SrTi deposited on amorphous ZrO2; r2SCAN (remark: a learned potential made the glass; this method failed a lab check: effective work function on HfO₂); EWF 3.55 eV
Mo3W on amorphous SiO2; r2SCAN (remark: a learned potential made the glass); EWF 3.96 eV; work function of the separated electrode 4.06 eV; unrelaxed interfacial separation energy per unit area 1.72 J/m²
BiY deposited on amorphous SiO2; r2SCAN (remark: a learned potential made the glass); EWF 3.43 eV; work function of the separated electrode 3.29 eV; unrelaxed interfacial separation energy per unit area 0.767 J/m²
Re3Ti deposited on amorphous Al2O3; r2SCAN (remark: a learned potential made the glass; this method failed a lab check: effective work function on HfO₂); EWF 3.91 eV
Pt3Al deposited on amorphous HfO2; r2SCAN (remark: a learned potential made the glass; this method failed a lab check: effective work function on HfO₂); EWF 4.76 eV
Sr3Ni deposited on amorphous SiO2; r2SCAN (remark: a learned potential made the glass); EWF 2.85 eV; work function of the separated electrode 2.50 eV
Ir3Ba deposited on amorphous Al2O3; r2SCAN (remark: a learned potential made the glass; this method failed a lab check: effective work function on HfO₂); EWF 3.45 eV
Au3Ca deposited on amorphous ZrO2; r2SCAN (remark: a learned potential made the glass; this method failed a lab check: effective work function on HfO₂); EWF 3.83 eV
Ni3Sr deposited on amorphous HfO2; r2SCAN (remark: a learned potential made the glass; this method failed a lab check: effective work function on HfO₂); EWF 3.37 eV
Sn deposited on amorphous ZrO2; r2SCAN (remark: a learned potential made the glass; this method failed a lab check: effective work function on HfO₂); EWF 4.12 eV
Sb3Ta deposited on amorphous ZrO2; r2SCAN (remark: a learned potential made the glass; this method failed a lab check: effective work function on HfO₂); EWF 4.53 eV
Mg3Pt on amorphous Al2O3; r2SCAN (remark: a learned potential made the glass; this method failed a lab check: effective work function on HfO₂); EWF 3.44 eV
Ni3Zn deposited on amorphous Al2O3; r2SCAN (remark: a learned potential made the glass; this method failed a lab check: effective work function on HfO₂); EWF 4.30 eV
Al3Ir deposited on amorphous ZrO2; r2SCAN (remark: a learned potential made the glass; this method failed a lab check: effective work function on HfO₂); EWF 3.65 eV
MoZr deposited on amorphous Al2O3; r2SCAN (remark: a learned potential made the glass; this method failed a lab check: effective work function on HfO₂); EWF 3.78 eV
SbTa on amorphous HfSiO4; r2SCAN (remark: a learned potential made the glass; this method failed a lab check: effective work function on HfO₂); EWF 4.80 eV